DFT results

BEEF-vdW gives Ga3AlSeTe3S2 (Cm) (remark: doubtful: it includes the strain energy of another functional's geometry) a mixing energy relative to Ga<sub>3</sub>AlSeTe<sub>5</sub> and Ga<sub>3</sub>AlSeS<sub>5</sub> in the Cm structure of 54.79 meV per atom. r2SCAN meta-GGA predicts that Al1 Ga3 S4 Se1 Te1 (#8) has a mixing energy relative to Ga<sub>3</sub>AlSeTe<sub>5</sub> and Ga<sub>3</sub>AlSeS<sub>5</sub> in the Cm structure of 38.75 meV per atom.